Computed values

Ag2InAlSe4 in I-4, Ag on In's site; r2SCAN+rVV10 with HSE06 band edges (remark: further charges may be stable); (-/2-) CTL above the VBM 1.19 eV; (-/2-) CTL below the CBM 0.42 eV
Nb₃SeI₃Br₃Cl in P3m1, no. 156; r2SCAN+rVV10; cell volume per atom 27.9 Å³ per atom
IrPt₃Si₄ in Pm, no. 6, (100)-oriented surface, Si termination above IrPt, Si and Si and, on the other side, Si termination above 2 Pt; DFT-r2SCAN; average surface energy 2.03 J/m²; mean tensile surface stress τ (in-plane average) 2.3 N/m
PuOI in P4/nmm, no. 129; r2SCAN+rVV10; exfoliation energy per unit area 17.1 meV Å⁻²; E_exfol/atom 46 meV atom⁻¹; single-layer ionisation potential 4.63 eV
La₂Rh₃Sn₅ in Ibam, no. 72, (010)-oriented surface, Sn termination above LaRh; DFT-r2SCAN; workfunction 3.87 eV
Ba₃ScBi₃ in P2₁/c, no. 14, (010)-oriented surface, Bi termination above Ba, a half-occupied layer of Ba, a half-occupied layer of Ba and ScBi₂, from the bulk band edges; r2SCAN+rVV10; EA 2.31 eV
diamond cubic Si in Fd3̄m, no. 227, substitutional Zn impurity neighboring a Ni interstitial; DFT-r2SCAN; (0/-) CTL above the VBM 0.41 eV
Ca2Pd3GaSi4 in P-4m2, (112) surface, ending in PdSi over Ca2PdGaSi2; DFT-r2SCAN; displacement of surface silicon atoms away from the middle of the slab -0.07 Å; displacement of surface palladium atoms away from the middle of the slab -0.26 Å